According to RPBE, interstitial O at an asymmetric Σ33 GB in bcc Mo, 33.6° (-2 -13 5)/(-3 -3 2) (site no. 57 of 90 in order of increasing energy from a machine-learning potential, 0.72 solutes per nm²) (remark: not checked against measurements) has a segregation energy E_seg, referenced to the lowest-energy site in bulk Mo (negative means segregation is favorable) of -0.84 eV.